Simulation summary

Q: What does PBEsol give for the (10-10) surface plane of Hf3PdNi2Al3 [P-62m, No. 189] (thickness t = 12.0 Å)?
A: The mean density of states in a window of roughly ±0.2 eV centred on E_F is 0.595 states/eV per atom.

Q: What does PBEsol give for FeCo3Pd2 [P-3m1, No. 164]?
A: The mean density of states in a window of roughly ±0.2 eV centred on E_F is 1.103 states/eV per atom, the spin polarization around the Fermi energy is -70.10 % and the maximum atom-resolved spin moment is 2.580 Bohr magnetons.

Q: What does PBEsol give for a (100)-oriented slab of Y2Au2Pb (~8 Å thick) (remark: doubtful)?
A: The mean density of states in a window of roughly ±0.2 eV centred on E_F is 0.652 states/eV per atom.

Q: What does optPBE-vdW give for the (10-10) surface of TiCu2Al [P63/mmc] (7.1 Å film)?
A: The mean density of states in a window of roughly ±0.2 eV centred on E_F is 0.855 states/eV per atom.

Q: What does rVV10 give for a sheet of PtTe2 [P63mc] (4 layers)?
A: The mean density of states in a window of roughly ±0.2 eV centred on E_F is 0.354 states/eV per atom.

Task: estimate the PBEsol result for the (101) surface plane of CoAuSn4 [P4/mmm, No. 123] (thickness t = 3.7 Å) (remark: doubtful).
Answer: mean density of states in a window of roughly ±0.2 eV centred on E_F 0.859 states/eV per atom

Q: What does HSE06 give for the (001) surface of Y4Ga2N [I4/mmm] (22.3 Å film)?
A: The mean density of states in a window of roughly ±0.2 eV centred on E_F is 0.406 states/eV per atom.

Q: What does PBEsol give for SrMnRhGe2 [I-4m2]?
A: The mean density of states in a window of roughly ±0.2 eV centred on E_F is 0.466 states/eV per atom, the spin polarization around the Fermi energy is -14.12 %, the arithmetic mean of the Voigt and Reuss shear moduli is 54.24 GPa, the Young's modulus (Voigt–Reuss–Hill average) is 135.4 GPa, the elastic stiffness constant C11 is 161.7 GPa and the elastic stiffness constant C12 is 54.50 GPa.

Task: estimate the r²SCAN result for a (0001)-oriented slab of Cu2Sn3 (thickness ~8 Å, Ni replacing the outermost Cu atoms) (remark: doubtful).
Answer: mean density of states in a window of roughly ±0.2 eV centred on E_F 0.596 states/eV per atom

Task: estimate the r2SCAN+rVV10 result for the (100) surface of IrCo4Al5 [Cmmm] (8.1 Å film).
Answer: mean density of states in a window of roughly ±0.2 eV centred on E_F 0.577 states/eV per atom

Task: estimate the r²SCAN result for the (110) surface plane of TiPdNiSn [F-43m, No. 216] (thickness t = 8.8 Å).
Answer: mean density of states in a window of roughly ±0.2 eV centred on E_F 0.814 states/eV per atom

Q: What does HSE06 give for Ni2CuAl5 [R3m, No. 160]?
A: The mean density of states in a window of roughly ±0.2 eV centred on E_F is 0.273 states/eV per atom.

Q: What does GAM give for the (110) surface plane of PdNiZnIn [F-43m, No. 216] (thickness t = 8.7 Å)?
A: The mean density of states in a window of roughly ±0.2 eV centred on E_F is 0.568 states/eV per atom.

Task: estimate the PBEsol result for the (110) surface plane of Y4CoPd [C2/c, No. 15] (thickness t = 12.7 Å).
Answer: mean density of states in a window of roughly ±0.2 eV centred on E_F 1.232 states/eV per atom

Task: estimate the r2SCAN+SOC result for the (10-10) surface of Y3IrPd2Al3 [P-62m] (12.1 Å film).
Answer: mean density of states in a window of roughly ±0.2 eV centred on E_F 0.662 states/eV per atom

Task: estimate the LDA result for the (10-11) surface plane of CuAl4 [R-3m, No. 166] (thickness t = 9.7 Å).
Answer: mean density of states in a window of roughly ±0.2 eV centred on E_F 0.370 states/eV per atom